First-principles data

Q: What does r2SCAN+rVV10 give for BaTeCl$_{6}$ (space group No. 148)?
A: The maximum zone-center phonon frequency without the nonanalytic correction is 290 cm⁻¹, the frequency of the most intense Raman mode in the 120–400 cm⁻¹ range is 150 cm⁻¹, the Raman efficiency of the most intense line between 120 and 400 cm⁻¹ is 669.0 10⁻⁹ per cm and steradian, the differential Raman cross-section per unit volume summed over all non-LO lines between 120 and 400 cm⁻¹ is 1893.8 10⁻⁹ per cm and steradian and the peak area of the strongest Raman mode in the 120–400 cm⁻¹ region normalized to the area of the entire spectrum is 33 %.

Task: estimate the r2SCAN+rVV10 result for Nb$_{2}$LiNaO$_{6}$ (space group No. 146).
Answer: maximum zone-center phonon frequency without the nonanalytic correction 908 cm⁻¹, frequency of the most intense Raman mode in the 120–400 cm⁻¹ range 253 cm⁻¹, Raman efficiency of the most intense line between 120 and 400 cm⁻¹ 916.8 10⁻⁹ per cm and steradian, differential Raman cross-section per unit volume summed over all non-LO lines between 120 and 400 cm⁻¹ 4034.6 10⁻⁹ per cm and steradian and peak area of the strongest Raman mode in the 120–400 cm⁻¹ region normalized to the area of the entire spectrum 15 %

Task: estimate the DFT-r2SCAN result for Al$_{2}$Y$_{2}$Ca (space group No. 65).
Answer: maximum zone-center phonon frequency without the nonanalytic correction 334 cm⁻¹, lowest optic-mode frequency ω$_{opt}$,min 108 cm⁻¹ and ν(Ca) for oscillation in unison with its own images 128 cm⁻¹

Q: What does r2SCAN+rVV10 give for MgAgYCl$_{6}$ (space group No. 149)?
A: The maximum zone-center phonon frequency without the nonanalytic correction is 292 cm⁻¹, the frequency of the most intense Raman mode in the 120–400 cm⁻¹ range is 264 cm⁻¹, the Raman efficiency of the most intense line between 120 and 400 cm⁻¹ is 73.7 10⁻⁹ per cm and steradian, the differential Raman cross-section per unit volume summed over all non-LO lines between 120 and 400 cm⁻¹ is 172.4 10⁻⁹ per cm and steradian and the peak area of the strongest Raman mode in the 120–400 cm⁻¹ region normalized to the area of the entire spectrum is 35 %.

Task: estimate the r2SCAN+rVV10 result for CuSr$_{2}$LiH$_{6}$ (space group No. 225).
Answer: maximum zone-center phonon frequency without the nonanalytic correction 1272 cm⁻¹, position of the strongest IR band 558 cm⁻¹, ratio of strongest-line to total infrared intensity (I$_{max}$/I$_{tot}$) 87 %, integrated intensity of the strongest infrared band 17504 km/mol per formula unit and ΣI_IR/V (all modes) 188.51 km/mol per Å³

Q: What does DFT-r2SCAN give for Sr$_{2}$HfC$_{4}$N$_{8}$ (space group No. 12)?
A: The maximum zone-center phonon frequency without the nonanalytic correction is 2133 cm⁻¹, the frequency of the strongest IR mode between 1800 and 2500 cm⁻¹ is 2106 cm⁻¹, the relative contribution of the most intense infrared peak in the range 1800–2500 cm⁻¹ to the total intensity of the whole spectrum is 34 %, the integrated intensity of the strongest infrared band in the 1800–2500 cm⁻¹ region is 8569 km/mol per formula unit and the integrated infrared intensity per unit volume over the 1800–2500 cm⁻¹ region is 79.08 km/mol per Å³.

Task: estimate the DFT-r2SCAN result for VTi$_{2}$B$_{4}$C (space group No. 166).
Answer: maximum zone-center phonon frequency without the nonanalytic correction 895 cm⁻¹, lowest optic-mode frequency ω$_{opt}$,min 219 cm⁻¹ and r.m.s. frequency √⟨ω²⟩ of the vibrational modes 532 cm⁻¹

Q: What does DFT-r2SCAN give for KSbO$_{2}$ (space group No. 15)?
A: The maximum zone-center phonon frequency without the nonanalytic correction is 613 cm⁻¹, the position of the strongest IR band is 274 cm⁻¹, the ratio of strongest-line to total infrared intensity (I$_{max}$/I$_{tot}$) is 54 %, the integrated intensity of the strongest infrared band is 1162 km/mol per formula unit and the ΣI_IR/V (all modes) is 28.48 km/mol per Å³.

Q: What does DFT-r2SCAN give for OsSc$_{3}$C$_{4}$ (space group No. 71)?
A: The maximum zone-center phonon frequency without the nonanalytic correction is 1100 cm⁻¹, the lowest optic-mode frequency ω$_{opt}$,min is 177 cm⁻¹ and the r.m.s. frequency √⟨ω²⟩ of the vibrational modes is 480 cm⁻¹.

Q: What does r2SCAN+rVV10 give for Al$_{4}$Te$_{3}$SBr$_{4}$ (space group No. 1)?
A: The maximum zone-center phonon frequency without the nonanalytic correction is 430 cm⁻¹, the frequency of the most intense Raman mode in the 120–400 cm⁻¹ range is 124 cm⁻¹, the Raman efficiency of the most intense line between 120 and 400 cm⁻¹ is 427.6 10⁻⁹ per cm and steradian, the differential Raman cross-section per unit volume summed over all non-LO lines between 120 and 400 cm⁻¹ is 956.6 10⁻⁹ per cm and steradian and the peak area of the strongest Raman mode in the 120–400 cm⁻¹ region normalized to the area of the entire spectrum is 26 %.

Task: estimate the DFT-r2SCAN result for Al$_{2}$Au$_{3}$La (space group No. 191).
Answer: maximum zone-center phonon frequency without the nonanalytic correction 312 cm⁻¹ and lowest optic-mode frequency ω$_{opt}$,min -22 cm⁻¹

Task: estimate the r2SCAN+rVV10 result for K3VO4 (space group I-42m).
Answer: maximum zone-center phonon frequency without the nonanalytic correction 831 cm⁻¹, Raman efficiency of the most intense line between 120 and 400 cm⁻¹ 52.5 10⁻⁹ per cm and steradian, differential Raman cross-section per unit volume summed over all non-LO lines between 120 and 400 cm⁻¹ 107.1 10⁻⁹ per cm and steradian and peak area of the strongest Raman mode in the 120–400 cm⁻¹ region normalized to the area of the entire spectrum 24 %

Task: estimate the DFT-r2SCAN result for Cs2PdCl4F (space group Cmmm).
Answer: maximum zone-center phonon frequency without the nonanalytic correction 517 cm⁻¹

Q: What does r2SCAN+rVV10 give for AcBr$_{3}$ (space group No. 176)?
A: The maximum zone-center phonon frequency without the nonanalytic correction is 155 cm⁻¹, the frequency of the most intense Raman mode in the 120–400 cm⁻¹ range is 126 cm⁻¹, the Raman efficiency of the most intense line between 120 and 400 cm⁻¹ is 95.8 10⁻⁹ per cm and steradian, the differential Raman cross-section per unit volume summed over all non-LO lines between 120 and 400 cm⁻¹ is 148.7 10⁻⁹ per cm and steradian and the peak area of the strongest Raman mode in the 120–400 cm⁻¹ region normalized to the area of the entire spectrum is 36 %.

Q: What does DFT-r2SCAN give for SrInGa2Pb (space group I-4m2)?
A: The maximum zone-center phonon frequency without the nonanalytic correction is 225 cm⁻¹, the lowest optic-mode frequency ω$_{opt}$,min is 53 cm⁻¹ and the ν(Sr) for oscillation in unison with its own images is 68 cm⁻¹.

Q: What does DFT-r2SCAN give for KOCN (space group No. 57)?
A: The maximum zone-center phonon frequency without the nonanalytic correction is 2225 cm⁻¹, the Raman shift of the most intense peak is 146 cm⁻¹, the absolute Raman efficiency of the dominant line at wavenumbers greater than 50 cm⁻¹ is 86.7 10⁻⁹ per cm and steradian, the total Raman efficiency S$_{tot}$ for shifts above 50 cm⁻¹ without LO lines is 363.3 10⁻⁹ per cm and steradian and the Raman peak area ratio A$_{strongest}$/A$_{total}$ for non-LO modes above 50 cm⁻¹ is 24 %.